## Al5Ti3 (Cmmm)
SevenNet-0 (machine-learned potential) results
ΔE_f: -0.47 eV per atom

## Rb2HfBr4I2 (C2/m), +2.4% uniaxial strain along [010], other dimensions held
r²SCAN results
⟨d_NN⟩: 2.903 Å
shortest I–neighbor distance in the first coordination shell: 2.873 Å
longest I bond length in the first coordination shell: 2.873 Å